[r2SCAN + SOC] monoclinic K2Mg(NH2)4 (space group P21/c, No. 14): VB spin splitting = 0.00 meV, VB spin-splitting coefficient α = 0.00 eV Å, spin-splitting energy ΔE (CB) = 0.00 meV, conduction-band spin-splitting coefficient α = 0.00 eV Å
[r2SCAN+rVV10] tetragonal La5CTe4 (space group I4, No. 79): La 5d contribution to N(EF) in states per eV per La atom = 0.97, La 4f contribution to N(EF) in states per eV per La atom = 0.13, C 2p contribution to N(EF) in states per eV per C atom = 0.11, Te 5s contribution to N(EF) in states per eV per Te atom = 0.008, Te 5p contribution to N(EF) in states per eV per Te atom = 0.076
[r²SCAN] cubic NaLi8NSe3 (space group Pm-3m, No. 221): mean atomic volume = 15.0 A^3/atom
[r2SCAN+U] orthorhombic RaLa3Ni2O8 (space group Amm2, No. 38): theoretical Eg (direct) = 0.52 eV, theoretical Eg^SOC = 0.44 eV